amorphous HfO₂ on an amorphous InGaZn₄O₇ substrate, O atom (bonded to 1 Ga at 1.81 Å and 3 Zn at 2.02 to 2.07 Å; 6.9 Å into the amorphous InGaZn4O7 from the interface) in a stack by r2SCAN ΔSCF on HSE06 geometries (remark: atoms' shifts narrowly missed their lab check; one small model of the interface) -> ΔBE(O 1s) vs. the amorphous InGaZn₄O₇ interior mean 0.51 eV
tetragonal strontium titanium trioxide, vacancy–H complex (V_Sr–Hᵢ), charge -1, atom: O with 1 H at 0.97 Å, 2 Ti at 2.11 Å and 2 Sr at 2.78 to 2.80 Å, 1.0 Å from the defect by PBEsol ΔSCF on r2SCAN geometries (remark: such values missed their lab check) -> O 1s XPS chemical shift vs. the equivalent site in the defect-free crystal 1.90 eV, O 1s XPS chemical shift vs. the mean of all oxygen sites in the defect-free crystal 1.89 eV
amorphous oxide with a metal composition of In:Ga:Zn = 5:1:3, O atom (neighbours Zn at 1.92 Å (which has 4 O), In at 2.12 Å (6 O), In at 2.17 Å (6 O); 2.61 Å from the defect) at interstitial H (charge -1; as H on metal; nearest metals Zn at 1.7 Å, In at 1.7 Å, Zn at 2.5 Å, In at 3.1 Å and In at 3.3 Å) by HSE06 ΔSCF on r2SCAN geometries (remark: not checked against measurements; a learned potential made the glass; usually not the lowest form at this charge; without the cell's charged background, about 0.2 eV higher per unit of positive charge) -> ΔE_B(O 1s) with respect to the pristine-film O average -0.98 eV
clean (110) surface of tungsten, O atom (bonded to C, and to 2 W of the surface) of intact adsorbed MeCHO, areal coverage of 0.88 per square nanometer by PBEsol ΔSCF on r2SCAN+rVV10 geometries (remark: not checked against measurements) -> core-level O 1s binding-energy shift (relative to O bonded to C in gaseous MeCHO, after adding the adsorbate-free surface's work function) -1.96 eV
InGaZnO₄ in the amorphous state, O atom (neighbours Zn at 1.95 Å (which has 5 O), In at 2.10 Å (6 O), In at 2.10 Å (5 O); H at 2.25 Å; 2.25 Å from the defect) at an O vacancy holding one H (charge -1; as H on metal; the missing O was bonded to 3 In and 1 Zn; nearest metals Zn at 1.6 Å, In at 1.9 Å, In at 2.4 Å, In at 2.4 Å and Ga at 3.5 Å) by r2SCAN ΔSCF (remark: not checked against measurements; a learned potential made the glass; metals trap two of the electrons, and in HSE06 such forms are almost never as stable as charge +1; without the cell's charged background, about 0.2 eV higher per unit of positive charge) -> ΔE_B(O 1s) with respect to the pristine-film O average -0.93 eV
bare Cu(111), O atom (bonded to 2 O) of intact adsorbed O3, coverage 1.14 per nm² by r2SCAN ΔSCF on r2SCAN+rVV10 geometries (remark: not checked against measurements; at best metastable, as a reacted form is lower) -> core-level O 1s binding-energy shift (relative to O bonded to 2 O in gaseous O3, after adding the adsorbate-free surface's work function) -10.23 eV, initial-state part of the O 1s shift (relative to O bonded to 2 O in gaseous O3, after adding the adsorbate-free surface's work function) -5.09 eV, final-state (screening) part of the O 1s shift (relative to O bonded to 2 O in gaseous O3, after adding the adsorbate-free surface's work function) -5.14 eV
amorphous InGaO_x (In/Ga = 1/2), O atom (neighbours Ga at 1.88 Å (which has 4 O), Ga at 1.89 Å (4 O), In at 2.27 Å (5 O); 2.92 Å from the defect) at an O vacancy holding one H (charge +1; as H on metal; the missing O was bonded to 2 In and 1 Ga; nearest metals Ga at 1.9 Å, In at 2.2 Å, In at 2.4 Å, Ga at 3.0 Å and Ga at 3.4 Å) by r2SCAN ΔSCF (remark: not checked against measurements; a learned potential made the glass; without the cell's charged background, about 0.2 eV higher per unit of positive charge) -> ΔE_B(O 1s) with respect to the pristine-film O average 0.47 eV
amorphous In-Ga-Zn oxide (In:Ga:Zn = 4:2:3), O atom (of a hydroxyl; neighbours In at 2.11 Å (which has 6 O), In at 2.24 Å (6 O); H at 0.983 Å; 0.98 Å from the defect) at interstitial H (charge -1; as a hydroxyl; nearest metals In at 2.4 Å, In at 2.5 Å, Ga at 2.9 Å, Ga at 2.9 Å and In at 3.1 Å) by HSE06 ΔSCF on r2SCAN geometries (remark: a learned potential made the glass; it may ionize in a larger cell; metals trap two of the electrons, and in HSE06 such forms are almost never as stable as charge +1; includes a lasting rearrangement of the glass; without the cell's charged background, about 0.2 eV higher per unit of positive charge) -> ΔE_B(O 1s) with respect to the pristine-film O average 0.59 eV
amorphous SiO₂ on an amorphous InGaZnO₄ substrate, O atom (bonded to 1 Si at 1.67 Å, 1 Ga at 1.87 Å and 1 In at 2.45 Å; at the interface) in a stack by HSE06 ΔSCF (remark: atoms' shifts narrowly missed their lab check; one small model of the interface) -> ΔBE(O 1s) vs. the amorphous InGaZnO₄ interior mean 1.46 eV
In₂O₃ in the amorphous state, O atom (neighbours In at 2.13 Å (which has 6 O), In at 2.13 Å (5 O), In at 2.21 Å (6 O), In at 2.31 Å (5 O); 2.99 Å from the defect) at an O vacancy holding one H (charge +1; as H on metal; the missing O was bonded to 4 In; nearest metals In at 2.2 Å, In at 2.2 Å, In at 2.4 Å, In at 2.6 Å and In at 3.6 Å) by HSE06 ΔSCF on r2SCAN geometries (remark: not checked against measurements; a learned potential made the glass; includes a lasting rearrangement of the glass; without the cell's charged background, about 0.2 eV higher per unit of positive charge) -> ΔE_B(O 1s) with respect to the pristine-film O average -0.07 eV
amorphous HfO2 on amorphous InGa3Zn2O8, O atom (bonded to 3 Hf at 2.05 to 2.12 Å; 5.5 Å into the amorphous HfO2 from the interface) in a stack by HSE06 ΔSCF (remark: atoms' shifts narrowly missed their lab check; one small model of the interface; includes this model's interface dipole) -> ΔBE(O 1s) vs. the amorphous InGa₃Zn₂O₈ interior mean -0.97 eV
monoclinic HfO2(001) on amorphous SiO2, O atom (bonded to 1 H at 0.96 Å and 2 Hf at 2.09 to 2.11 Å; bonded to the added H; 0.3 Å into the monoclinic HfO2 from the interface) at interstitial H (charge +1; 0.4 Å into the amorphous SiO2 from the interface) in a stack by HSE06 ΔSCF (remark: atoms' shifts narrowly missed their lab check; one small model of the interface) -> O 1s XPS chemical shift from the mean line inside the monoclinic HfO₂ layer of the defect-free stack 2.00 eV
SiO₂ on (001)-oriented Si, O atom (bonded to 2 Si at 1.61 to 1.62 Å with an angle of 145°; 5.3 Å into the amorphous SiO2 from the interface) in a stack by r2SCAN ΔSCF on HSE06 geometries (remark: atoms' shifts narrowly missed their lab check; one small model of the interface) -> ΔBE(O 1s) vs. the amorphous SiO₂ interior mean 0.05 eV
bare RuAl (110) substrate, O atom (in CO; bonded to C) of reacted Co(CO)3(NO) (split into C2CoNO3 (on Al and Ru) and CO (on Ru)), areal coverage of 1.00 per square nanometer by RPBE ΔSCF on r2SCAN+rVV10 geometries (remark: not checked against measurements; other products may be lower) -> O 1s binding energy shift relative to O bonded to C in gas-phase Co(CO)₃(NO) (work function of the adsorbate-free surface added) -3.58 eV
Al2O3 on Ge(001), O atom (bonded to 2 Ge at 1.81 to 1.84 Å and 1 Al at 2.07 Å; at the interface) in a stack by r2SCAN ΔSCF on HSE06 geometries (remark: atoms' shifts narrowly missed their lab check; one small model of the interface) -> ΔBE(O 1s) vs. the amorphous Al₂O₃ interior mean -0.03 eV
structurally distorted (100)-oriented cubic TaN with a bare surface, O atom (bonded to H and O, and to Ta of the surface) of intact adsorbed H2O2, areal coverage of 0.65 per square nanometer by RPBE ΔSCF on r2SCAN+rVV10 geometries (remark: not checked against measurements; the thin slab distorts; the surface is metastable, as it has a lower form; the slab is probably too thin, so it may be 0.4 eV off; at best metastable, as a reacted form is lower) -> O 1s core-level shift relative to O bonded to H and O in gas-phase H₂O₂ (adsorbate-free surface's work function added) -4.04 eV
amorphous GaZnO_x (Ga/Zn = 2/1), O atom (neighbours Ga at 1.86 Å (which has 4 O), Zn at 1.95 Å (5 O), Ga at 2.03 Å (4 O), Ga at 2.09 Å (5 O); 3.92 Å from the defect) at an O vacancy holding two H (charge 0; as two H on metals; the missing O was bonded to 3 Ga; nearest metals Ga at 1.9 Å, Ga at 2.0 Å, Ga at 2.4 Å, Ga at 3.3 Å and Ga at 3.4 Å) by HSE06 ΔSCF on r2SCAN geometries (remark: not checked against measurements; a learned potential made the glass) -> ΔE_B(O 1s) with respect to the pristine-film O average 0.14 eV
zincite (zinc monoxide), Cu–Sn complex (Cu_Zn–Sn_Zn), charge +1, atom: O with 1 Sn at 1.98 Å and 3 Zn at 2.05 to 2.10 Å, 2.0 Å from the defect by PBEsol ΔSCF on r2SCAN geometries (remark: such values missed their lab check) -> ΔE_B(O 1s) relative to the perfect crystal 1.08 eV
clean (111) surface of rhodium, O atom (bonded to O, and to Rh of the surface; one of 2 alike) of intact adsorbed O3, areal coverage of 1.01 per square nanometer by r2SCAN ΔSCF on r2SCAN+rVV10 geometries (remark: not checked against measurements; at best metastable, as a reacted form is lower) -> O 1s BE shift vs. O bound to O in O₃(g), with the adsorbate-free surface's work function added -6.18 eV, O 1s XPS shift, initial-state part (ref. O bonded to O in O₃ gas, Φ of adsorbate-free surface added) -1.24 eV, O 1s binding-energy shift due to final-state effects (relative to O bonded to O in O₃ gas, with the adsorbate-free surface's work function added) -4.94 eV
alpha-Al2O3 [R-3c], Sb on Al's site, charge 0, atom: O with 3 Al at 1.81 to 1.91 Å, 1 Sb at 2.12 Å and 1 O at 2.32 Å, 2.1 Å from the defect by PBEsol ΔSCF on r2SCAN geometries (remark: such values missed their lab check) -> ΔE_B(O 1s) relative to the perfect crystal -0.62 eV
amorphous oxide with a metal composition of In:Ga:Zn = 4:1:1, O atom (neighbours Ga at 1.87 Å (which has 5 O), In at 2.08 Å (6 O), In at 2.14 Å (5 O); 2.56 Å from the defect) at an O vacancy (charge 0; the missing O was bonded to 3 In and 1 Zn; nearest metals In at 1.7 Å, In at 2.1 Å, Zn at 2.3 Å, In at 2.4 Å and Zn at 3.3 Å) by LAK ΔSCF on r2SCAN geometries (remark: not checked against measurements; a learned potential made the glass; it may ionize in a larger cell) -> ΔE_B(O 1s) with respect to the pristine-film O average 0.27 eV
α-cristobalite SiO₂(101) slab terminated by 2.4 Me3SiO and 2.4 OH groups per nm² of surface, O atom (in a molecule with no bond to the surface; bonded to H and C; accepting an H bond from O, donating an H bond to O) of intact adsorbed EtOH, areal coverage of 0.61 per square nanometer by r2SCAN ΔSCF on r2SCAN+rVV10 geometries (remark: not checked against measurements; one of several forms of this termination) -> core-level O 1s binding-energy shift (relative to O bonded to H and C in gaseous EtOH) -1.22 eV, initial-state part of the O 1s shift (relative to O bonded to H and C in gaseous EtOH) 0.20 eV, final-state (screening) part of the O 1s shift (relative to O bonded to H and C in gaseous EtOH) -1.42 eV
amorphous oxide with a metal composition of In:Ga:Zn = 2:1:1, O atom (neighbours Zn at 1.89 Å (which has 3 O), Zn at 1.99 Å (4 O), In at 2.16 Å (4 O), In at 2.28 Å (6 O); 2.69 Å from the defect) at an O vacancy (charge 0; the missing O was bonded to 2 In and 2 Zn; nearest metals Zn at 1.6 Å, In at 1.9 Å, In at 2.2 Å, Zn at 2.4 Å and In at 3.5 Å) by LAK ΔSCF on r2SCAN geometries (remark: not checked against measurements; a learned potential made the glass) -> ΔE_B(O 1s) with respect to the pristine-film O average 0.46 eV
bare NiAl (110) substrate, O atom (bonded to C; O-C 1.17 Å) of intact adsorbed Co(CO)3(NO), areal coverage of 1.08 per square nanometer by r2SCAN ΔSCF on r2SCAN+rVV10 geometries (remark: not checked against measurements) -> O 1s binding energy shift relative to O bonded to C in gas-phase Co(CO)₃(NO) (work function of the adsorbate-free surface added) -3.90 eV, initial-state part of BE(O 1s) + Φ(adsorbate-free surface) − BE(1s of C-bonded O in Co(CO)₃(NO) gas) -0.91 eV, final-state contribution to the O 1s core-level shift relative to O bonded to C in gas-phase Co(CO)₃(NO), with the work function of the adsorbate-free surface added -2.99 eV
clean (111) surface of aluminum, O atom (bonded to C, and to Al of the surface) of intact adsorbed acetic acid, areal coverage of 0.91 per square nanometer by r2SCAN ΔSCF on r2SCAN+rVV10 geometries (remark: not checked against measurements) -> O 1s binding energy shift relative to O bonded to C in gas-phase AcOH (work function of the adsorbate-free surface added) -3.06 eV, initial-state part of BE(O 1s) + Φ(adsorbate-free surface) − BE(1s of C-bonded O in AcOH gas) 0.28 eV, final-state contribution to the O 1s core-level shift relative to O bonded to C in gas-phase AcOH, with the work function of the adsorbate-free surface added -3.34 eV
amorphous InGaO_x (In/Ga = 1/1), O atom (neighbours Ga at 1.84 Å (which has 4 O), Ga at 1.88 Å (5 O), In at 2.24 Å (5 O); 3.86 Å from the defect) at an O vacancy (charge +2; the missing O was bonded to 2 In and 1 Ga; nearest metals In at 2.1 Å, In at 2.7 Å, Ga at 3.0 Å, Ga at 3.1 Å and Ga at 3.2 Å) by LAK ΔSCF on r2SCAN geometries (remark: not checked against measurements; a learned potential made the glass; includes a lasting rearrangement of the glass; without the cell's charged background, about 0.2 eV higher per unit of positive charge) -> ΔE_B(O 1s) with respect to the pristine-film O average 0.02 eV
amorphous In-Ga-Zn oxide (In:Ga:Zn = 3:1:2), O atom (neighbours Ga at 1.83 Å (which has 5 O), In at 2.09 Å (5 O), In at 2.10 Å (5 O); 3.17 Å from the defect) at an O vacancy holding one H (charge +1; as H on metal; the missing O was bonded to 4 In; nearest metals In at 2.0 Å, In at 2.3 Å, In at 2.4 Å, In at 2.4 Å and In at 3.4 Å) by LAK ΔSCF on r2SCAN geometries (remark: not checked against measurements; a learned potential made the glass; the structure isn't a minimum in HSE06; includes a lasting rearrangement of the glass; without the cell's charged background, about 0.2 eV higher per unit of positive charge) -> ΔE_B(O 1s) with respect to the pristine-film O average -0.16 eV
amorphous La2O3 on amorphous SiO2, O atom (bonded to 1 Si at 1.62 Å and 3 La at 2.52 to 2.87 Å; 0.3 Å into the amorphous La2O3 from the interface) in a stack by PBEsol ΔSCF on HSE06 geometries (remark: atoms' shifts narrowly missed their lab check; one small model of the interface) -> ΔBE(O 1s) vs. the amorphous La₂O₃ interior mean 1.96 eV, O 1s BE shift due to initial-state effects, relative to the average BE inside the a-La₂O₃ layer 0.90 eV, electronic relaxation contribution to the O 1s BE shift from the average over interior oxygen atoms of the amorphous La₂O₃ 1.06 eV
TiN(001)/a-HfO₂/a-SiO₂/TiN(001) with 1.7 nm⁻² of excess O, O atom (bonded to 2 Si at 1.60 to 1.63 Å with an angle of 156°; 2.5 Å from the defect's centre; 4.5 Å into the amorphous SiO2 from the electrode's outer plane) at F on O's site (2.1 Å into the amorphous SiO2 from the electrode's outer plane) in a stack by PBEsol ΔSCF on r2SCAN geometries (remark: atoms' shifts narrowly missed their lab check; one small model of the interface) -> O 1s core-level shift (CLS) referenced to the same atom in the defect-free cell 0.65 eV, O 1s core-level shift in the initial-state approximation, with respect to the same atom in the absence of the defect 0.47 eV, final-state (screening) contribution to the O 1s binding energy shift relative to the same atom in the defect-free structure 0.18 eV
Ga₂O₃ in the amorphous state, O atom (neighbours Ga at 1.96 Å (which has 5 O), Ga at 1.97 Å (5 O), Ga at 2.01 Å (6 O); 2.62 Å from the defect) at interstitial H (charge -1; as H on metal; nearest metals Ga at 1.5 Å, Ga at 3.0 Å, Ga at 3.1 Å, Ga at 3.1 Å and Ga at 3.2 Å) by LAK ΔSCF on r2SCAN geometries (remark: not checked against measurements; a learned potential made the glass; usually not the lowest form at this charge; without the cell's charged background, about 0.2 eV higher per unit of positive charge) -> ΔE_B(O 1s) with respect to the pristine-film O average -1.36 eV
W(001)/orthorhombic Hf₀.₅Zr₀.₅O₂/W(001) stack, O atom (bonded to 1 Hf at 1.94 Å and 1 Zr at 2.11 Å with an angle of 152°; 4.1 Å into the orthorhombic Hf0.5Zr0.5O2 from the electrode's outer plane that the polarization points away from) in a stack by r2SCAN ΔSCF (remark: atoms' shifts narrowly missed their lab check; one small model of the interface; the shift's zero is unsure by a few tenths of an eV) -> O 1s binding energy minus its mean in orthorhombic Hf₀.₅Zr₀.₅O₂ at a distance of 3 to 5.5 Å from the metal -1.27 eV
cuprite (red copper oxide), Cl–vacancy complex (Cl_O–V_O), charge -1, atom: O with 4 Cu at 1.82 to 1.90 Å, 4.2 Å from the defect by HSE06 ΔSCF on r2SCAN geometries (remark: such values missed their lab check) -> ΔE_B(O 1s) relative to the perfect crystal -1.16 eV